Calculated properties

pseudomorphic Ta on Ti(0001) by DFT-PBEsol (remark: the same calculation in r2SCAN+rVV10 missed its lab check on wetting; the slab's magnetism may be an artefact; a layer relaxed to another structure in this method) -> energy change per atom on transferring metal from its unstrained bulk to monolayer 3 0.12 eV
coherently strained Os film on bare cubic TaN(100) by r²SCAN+rVV10 (remark: this method missed its lab check on wetting; includes a change of the substrate itself; a form with a torn or sheared substrate is lower; a soft, vacancy-free slab, unlike the real crystal; the slab's layers can slide, which moves energies by 0.2 eV) -> energy change per atom on transferring metal from its unstrained bulk to monolayer 3 0.66 eV
pseudomorphic Ta on bare cubic TaN(100) by DFT-PBEsol (remark: the same calculation in r2SCAN+rVV10 missed its lab check on wetting; a layer relaxed to another structure in this method; a soft, vacancy-free slab, unlike the real crystal; the slab's layers can slide, which moves energies by 0.2 eV) -> energy change per atom on transferring metal from its unstrained bulk to monolayer 3 -0.13 eV
pseudomorphic Os/Ti(0001) by r²SCAN+rVV10 (remark: this method missed its lab check on wetting; the slab's magnetism may be an artefact) -> energy change per atom on transferring metal from its unstrained bulk to monolayer 3 0.20 eV
pseudomorphic Ni on Pd(100) by r²SCAN+rVV10 (remark: this method missed its lab check on wetting; the program warned about an electronic state; the slab's magnetism may be an artefact) -> energy change per atom on transferring metal from its unstrained bulk to monolayer 3 0.18 eV
pseudomorphic Co on Ir(110) by rev-vdW-DF2 (remark: the same calculation in r2SCAN+rVV10 missed its lab check on wetting; two layers have merged into one denser, buckled layer) -> energy change per atom on transferring metal from its unstrained bulk to monolayer 3 -0.12 eV
coherently strained Zr film on clean Ti-terminated TiN(111) by rev-vdW-DF2 (remark: the same calculation in r2SCAN+rVV10 missed its lab check on wetting; the slab's magnetism may be an artefact) -> energy change per atom on transferring metal from its unstrained bulk to monolayer 3 0.06 eV
coherently strained Zr film on bare cubic TaN(100) by DFT-PBEsol (remark: the same calculation in r2SCAN+rVV10 missed its lab check on wetting; a layer relaxed to another structure in this method; a soft, vacancy-free slab, unlike the real crystal; the slab's layers can slide, which moves energies by 0.2 eV) -> energy change per atom on transferring metal from its unstrained bulk to monolayer 3 -0.15 eV
pseudomorphic Fe on fcc Co(111) by rev-vdW-DF2 (remark: the same calculation in r2SCAN+rVV10 missed its lab check on wetting) -> energy change per atom on transferring metal from its unstrained bulk to monolayer 3 0.15 eV
pseudomorphic Ag/Pt(110) by r²SCAN+rVV10 (remark: this method missed its lab check on wetting; the program warned about an electronic state; the slab's magnetism may be an artefact) -> energy change per atom on transferring metal from its unstrained bulk to monolayer 3 -0.05 eV
pseudomorphic Fe/Au(110) by rev-vdW-DF2 (remark: the same calculation in r2SCAN+rVV10 missed its lab check on wetting; two layers have merged into one denser, buckled layer) -> energy change per atom on transferring metal from its unstrained bulk to monolayer 3 -0.22 eV
pseudomorphic Co/Pt(110) by rev-vdW-DF2 (remark: the same calculation in r2SCAN+rVV10 missed its lab check on wetting; two layers have merged into one denser, buckled layer; a layer relaxed to another structure in this method) -> energy change per atom on transferring metal from its unstrained bulk to monolayer 3 -0.37 eV
pseudomorphic Zr/Ti(0001) by rev-vdW-DF2 (remark: the same calculation in r2SCAN+rVV10 missed its lab check on wetting; the slab's magnetism may be an artefact) -> energy change per atom on transferring metal from its unstrained bulk to monolayer 3 0.13 eV
coherently strained Ag film on bare cubic TaN(100) by DFT-PBEsol (remark: the same calculation in r2SCAN+rVV10 missed its lab check on wetting; a soft, vacancy-free slab, unlike the real crystal; the slab's layers can slide, which moves energies by 0.2 eV) -> energy change per atom on transferring metal from its unstrained bulk to monolayer 3 -0.01 eV
pseudomorphic Os/Al(110) by r²SCAN+rVV10 (remark: this method missed its lab check on wetting; the first layer mixes with or tears the substrate; a form with a torn or sheared substrate is lower) -> energy change per atom on transferring metal from its unstrained bulk to monolayer 3 0.48 eV, energy to add 2 monolayers together from the unstrained bulk metal, per cell with one atom in each 1.44 eV
coherently strained Ni film on bare cubic TaN(100) by RPBE (remark: the same calculation in r2SCAN+rVV10 missed its lab check on wetting; includes a change of the substrate itself; a soft, vacancy-free slab, unlike the real crystal; the slab's layers can slide, which moves energies by 0.2 eV) -> energy change per atom on transferring metal from its unstrained bulk to monolayer 3 0.02 eV
pseudomorphic Co/Au(110) by rev-vdW-DF2 (remark: the same calculation in r2SCAN+rVV10 missed its lab check on wetting; two layers have merged into one denser, buckled layer) -> energy change per atom on transferring metal from its unstrained bulk to monolayer 3 -0.17 eV, energy to add 2 monolayers together from the unstrained bulk metal, per cell with one atom in each 2.03 eV
pseudomorphic Al/Mo(110) by DFT-PBEsol (remark: the same calculation in r2SCAN+rVV10 missed its lab check on wetting; a layer relaxed to another structure in this method) -> energy change per atom on transferring metal from its unstrained bulk to monolayer 3 0.06 eV
pseudomorphic Ir on Au(110) by rev-vdW-DF2 (remark: the same calculation in r2SCAN+rVV10 missed its lab check on wetting; two layers have merged into one denser, buckled layer) -> energy change per atom on transferring metal from its unstrained bulk to monolayer 3 0.51 eV
pseudomorphic Au/Rh(111) by RPBE (remark: the same calculation in r2SCAN+rVV10 missed its lab check on wetting; a layer relaxed to another structure in this method) -> energy change per atom on transferring metal from its unstrained bulk to monolayer 3 0.13 eV
coherently strained Mg film on bare cubic TaN(100) by r²SCAN+rVV10 (remark: this method missed its lab check on wetting; a soft, vacancy-free slab, unlike the real crystal; the slab's layers can slide, which moves energies by 0.2 eV) -> energy change per atom on transferring metal from its unstrained bulk to monolayer 3 0.02 eV
pseudomorphic Ti on bare cubic TaN(100) by rev-vdW-DF2 (remark: the same calculation in r2SCAN+rVV10 missed its lab check on wetting; a layer relaxed to another structure in this method; a soft, vacancy-free slab, unlike the real crystal; the slab's layers can slide, which moves energies by 0.2 eV) -> energy change per atom on transferring metal from its unstrained bulk to monolayer 3 0.14 eV
coherently strained Nb film on bare cubic TaN(100) by RPBE (remark: the same calculation in r2SCAN+rVV10 missed its lab check on wetting; includes a change of the substrate itself; a soft, vacancy-free slab, unlike the real crystal; the slab's layers can slide, which moves energies by 0.2 eV) -> energy change per atom on transferring metal from its unstrained bulk to monolayer 3 0.05 eV
pseudomorphic Cu/Al(110) by DFT-PBEsol (remark: the same calculation in r2SCAN+rVV10 missed its lab check on wetting; two layers have merged into one denser, buckled layer) -> energy change per atom on transferring metal from its unstrained bulk to monolayer 3 -0.15 eV